First-principles data

Cs₂ScCl₅ (P4/mmm)
functional: DFT (PBEsol)
mean atomic volume: 34 Å³/atom

WFe₃Si₂ (P4/mmm), +0.75% [100] uniaxial strain
functional: HSE06 hybrid DFT
DOS within ~0.2 eV of EF: 0.260 states/eV per atom
elastic strain energy: 0.778 meV per atom
uniaxial stress σ (positive in tension): 3.311 GPa

Be2SnSiAs4 (I-4), +0.8% biaxial strain in the (110) plane
functional: HSE06 hybrid DFT
remark: without LO-TO splitting
highest-frequency Γ mode without LO–TO splitting: 548 cm-1

CsVCl6 (F-43m)
functional: DFT (PBEsol)
remark: doubtful: two programs disagree under PBEsol
mean atomic volume: 31 Å³/atom

Fe₂Pt₃Ni (C2/m)
functional: r2SCAN meta-GGA
remark: without LO-TO splitting
highest-frequency Γ mode without LO–TO splitting: 232 cm-1

MgAl (P4/mmm)
functional: HSE06 hybrid DFT
calculated bandgap energy: 0.0 eV
experimental value: MgAl (phase not stated): band gap 0 eV (metallic, no gap)

CoCu₅ (Cmmm)
functional: PET-OMat-S (machine-learned potential)
mean atomic volume: 12 Å³/atom

2H-SnS2 (P-3m1), +1.6% biaxial strain in the (10-10) plane
functional: CHGNet 0.3.0+D3(BJ) (machine-learned potential)
lowest zone-center optical phonon frequency (negative if imaginary): 134.0 cm-1

Ti4C2SiSn (P-6m2)
functional: PET-OMAD-S (machine-learned potential)
Hill-averaged shear modulus GH: 99.35 GPa
E_Hill: 243.6 GPa
c11: 266.7 GPa
c12: 88.18 GPa
c13: 87.28 GPa
c33: 273.1 GPa

MnPtBr₆ (R3̄)
functional: HISS
net magnetization: 0.0 μ_B/atom

HfSiO₄ (P6₃mc)
functional: GAM
formation energy: -2.8 eV per atom
experimental value: HfSiO4 (hafnon (zircon structure), I41/amd): formation enthalpy -2050.6 kJ/mol (298 K, drop solution calorimetry)

HfPtS₂Se₂ (P3̄m1)
functional: HSE12
calculated bandgap energy: 1.2 eV

Ge₆SiO₈ (F4̄3m)
functional: HSE06 hybrid DFT
calculated direct band gap: 3.679 eV
median of the energy distribution of optical transitions: 7.780 eV

SrLa2ZrO6 (R3)
functional: DFT (PBEsol)
c13: 66.77 GPa
c33: 116.8 GPa
c44: 45.53 GPa
νH: 0.312
longitudinal sound speed in the polycrystalline material: 5.439 km s⁻¹
transverse sound velocity vt of the polycrystalline aggregate: 2.845 km s⁻¹

Al₆PAs₄Sb (P3m1)
functional: r2SCAN meta-GGA
direction-averaged hole mass mh (harmonic mean): 0.298 m_0

Cu₂Tl₂Se₃S (C2), at p = 4 GPa
functional: HSE06 hybrid DFT
calculated bandgap energy: 0.2 eV

Bi₂O₂Te (I4/mmm)
functional: r2SCAN meta-GGA
lowest zone-center optical phonon frequency (negative if imaginary): 20.52 cm-1

Ti3Zn2NiInAl2 (Amm2)
functional: r2SCAN meta-GGA
D_calc: 6.009 g/cm³
avg. NN distance rNN: 2.553 Å
lattice parameter along the a axis: 3.075 Å
lattice constant b: 12.59 Å
lattice parameter c: 7.165 Å
average distance from the Zn site to its 11 nearest neighbors: 2.771 Å

IrNiSi₂ (Pmm2)
functional: HSE06 hybrid DFT
remark: without LO-TO splitting
highest-frequency Γ mode without LO–TO splitting: 409 cm-1

CdPO₂Cl (P2₁/m)
functional: r2SCAN meta-GGA
lowest zone-center optical phonon frequency (negative if imaginary): -447.3 cm-1
average high-frequency dielectric constant: 3.926
long-wavelength index of refraction (isotropic average): 1.981

Mo3S3Se2Te (Cm), +0.75% biaxial strain in the (001) plane
functional: r2SCAN+D3(BJ)
maximum first-shell S–neighbour separation r_max: 2.422 Å
strain component in the direction normal to (001): -0.485 %

Zr₂TiVAs₂ (Immm)
functional: r2SCAN+D3(BJ)-ATM
calculated bandgap energy: 0.0 eV

Rb4SSe (P4/mmm), +1% biaxial strain in the (001) plane
functional: r2SCAN meta-GGA
strain component in the direction normal to (001): -0.749 %

CuAl2-type Ta₂Ni, (100) in-plane biaxial strain of -2%
functional: r2SCAN+SOC
calculated bandgap energy: 0.0 eV
experimental value: unstrained Ta2Ni (C16, I4/mcm): band gap 0 eV (a metal, no gap)